ScCu2InO4 (space group P-3m1), -1% biaxial strain in the (0001) plane / DFT-PBEsol / E(ε) − E(0): 1.683 meV/atom / avg. in-plane stress (+ = tension): -2.132 GPa
ordered In0.75Ga0.25As (space group P-43m), +1.6% uniaxial strain along [111] / vdW-DF-cx / E(ε) − E(0): 1.847 meV/atom / axial stress under uniaxial loading (tensile positive): 1.377 GPa
Al3AsSb2 (space group P3m1), +3% uniaxial strain along [11-20], other dimensions held / PET-OMat-S (machine-learned potential) / E(ε) − E(0): 6.988 meV/atom / axial stress under uniaxial loading (tensile positive): 2.612 GPa
InGaSeTe, two-dimensional (2D) nanosheet, +1.2% biaxial strain in its plane / PET-MAD-S 1.6 (machine-learned potential) / E(ε) − E(0): 2.137 meV/atom / mean in-plane stress (σxx + σyy)/2 (negative in compression): 0.781 N/m
Ga7P6As (space group Imm2), -1% uniaxial strain along [100] / GFN1-xTB (tight binding) / E(ε) − E(0): 0.721 meV/atom / axial stress under uniaxial loading (tensile positive): -1.032 GPa
ordered Ge1.5Si1.5N4 (space group R3), -1.2% biaxial strain in the (0001) plane / DFT-PBE (remark: doubtful) / E(ε) − E(0): 5.269 meV/atom
alpha-Sn (space group Fd-3m), +1.5% uniaxial strain along [111] / PET-MAD-S 1.6 (machine-learned potential) / E(ε) − E(0): 1.580 meV/atom / axial stress under uniaxial loading (tensile positive): 0.940 GPa
Pd5PtGe3 (space group Amm2), +3% biaxial strain in the (001) plane, other dimensions held / PET-OMAD-S (machine-learned potential) / E(ε) − E(0): 27.00 meV/atom / avg. in-plane stress (+ = tension): 8.979 GPa
La2YLuO6 (space group P3m1), -2% biaxial strain in the (0001) plane / DFT-PBE / E(ε) − E(0): 9.023 meV/atom / avg. in-plane stress (+ = tension): -4.950 GPa
AlSb (space group F-43m), +3% biaxial strain in the (110) plane / PET-MAD-S 1.6 (machine-learned potential) / E(ε) − E(0): 16.73 meV/atom / avg. in-plane stress (+ = tension): 2.994 GPa
HfTaC2 (space group P2/m), +3.6% uniaxial strain along [100], other dimensions held / SevenNet-0 (machine-learned potential) / E(ε) − E(0): 20.86 meV/atom / axial stress under uniaxial loading (tensile positive): 15.24 GPa
MoSe2, two-dimensional (2D) nanosheet, -2% biaxial strain in its plane / DFT-PBEsol / E(ε) − E(0): 12.00 meV/atom / mean in-plane stress (σxx + σyy)/2 (negative in compression): -3.140 N/m
ZnSiS3 (space group R3c), +2% uniaxial strain along [0001], other dimensions held / DFT-PBE / E(ε) − E(0): 2.314 meV/atom / axial stress under uniaxial loading (tensile positive): 2.357 GPa
In5Ga2P4As3 (space group R3m), +3% biaxial strain in the (11-20) plane, other dimensions held / PET-OMat-S (machine-learned potential) / E(ε) − E(0): 18.74 meV/atom / avg. in-plane stress (+ = tension): 3.556 GPa
Hf3Ni2Si3 (space group Cmcm), +0.8% biaxial strain in the (010) plane / SevenNet-0 (machine-learned potential) / E(ε) − E(0): 0.805 meV/atom / avg. in-plane stress (+ = tension): 1.017 GPa
Fe2CoNi (space group P4mm), +1.5% uniaxial strain along [100] / DFT-PBEsol (remark: doubtful) / E(ε) − E(0): 0.689 meV/atom